Calculated properties

formula & system & method & remark & result \\
\hline
amorphous SiO$_{2}$ with 4.1 × 10¹⁴ Si-CH$_{3}$ groups/cm² & etch step (*O)3Si(CH3) + HCl(g) → (*O)2SiCl(CH3) + *OH (HCl breaking the Si-O back bond), surface Si with pre-reaction bonds to O of 1.61, 1.64 and 1.66 Å and to C of 1.84 Å, of which the 1.66 Å one breaks, lateral cell area 1.45 nm² & r²SCAN+rVV10 & this method missed its lab check on barriers; may include the release of crowding strain; one patch of a glass that a learned potential made; one site of one small amorphous model & activation energy from the adsorbed state 1.40 eV; barrier height relative to the separated reactants 1.03 eV; activation energy of the reverse reaction 2.06 eV \\
clean Si(001)-2×1, strained by +1.5% in its plane & reaction PH3(g) → PH2* + H* (dissociative adsorption) at the two atoms of one dimer (bare Si and bare Si), 2.44 nm² cell & RPBE//r²SCAN+rVV10 & r2SCAN+rVV10 missed its lab check on barriers & activation energy from the adsorbed state 0.63 eV; transition state energy with respect to the isolated reactants -0.10 eV; reverse reaction barrier 1.70 eV \\